First-principles data

pristine GaAs(110), recoil ejection of As from the surface, kick 50° from the outward normal at a random open azimuth to the As atom, which has 3 As-Ga bonds to the surface and is outermost, 1.35 nm² cell at 0 K, one trajectory after a recoil of 10.06 eV
functional: r2SCAN molecular dynamics
atomic-sphere magnetic moment of the As at t = 15.84 fs: 0.00 Bohr magnetons
atomic-sphere magnetic moment of the As at t = 32.37 fs: 0.00 Bohr magnetons
atomic-sphere magnetic moment of the As at t = 48.48 fs: 0.70 Bohr magnetons
atomic-sphere magnetic moment of the As at t = 65.7 fs: 0.82 Bohr magnetons
atomic-sphere magnetic moment of the As at t = 86.68 fs: 0.95 Bohr magnetons
atomic-sphere magnetic moment of the As at t = 112.17 fs: 1.09 Bohr magnetons